Computed values

| Formula | Space group | Case | Method | Remark | Result |
|---|---|---|---|---|---|
| β-Si3N4 | P63/m | Ge on Si's site next to P on Si's site, charge 0, spin 1/2, about C1 symmetry, nucleus: P with 4 N at 1.57 to 1.67 Å, part of the defect, 3.07 Å from the atom with the most spin | r²SCAN on HSE06 geometries | this charge is never the stable one; the isotropic part lacks core polarization | ³¹P isotropic hyperfine interaction a$_{iso}$ 170 MHz; ³¹P anisotropic hyperfine coupling constant b (A∥ = a + 2b) 19.6 MHz |
| amorphous indium-gallium oxide (1:2 In:Ga) | - | O atom (bonded to 3 Ga at 1.89 to 1.96 Å), melt-quench model no. 8, without defects | LAK on r²SCAN geometries | such values missed their lab check; a learned potential made the glass | electric quadrupole coupling constant C_Q of the O-17 nucleus 3.96 MHz |